Simulation summary

Compound & Symmetry & Theory & Remark & Energy of mixing from LaC8 and LaB8 in the P6/mmm structure [meV/atom] \\
\hline
LaB$_2$C$_6$ & P6/mmm, No. 191 & DFT (PBEsol) & doubtful: the cell and its end members may not have kept one structure & -281.9 \\